TiCo2B4 (space group Immm), neutral B vacancy (V_B) (3-fold site), 35-site supercell, all Δμ = 0 relative to the elemental phases
functional: r²SCAN+rVV10
defect formation energy: 2.55 eV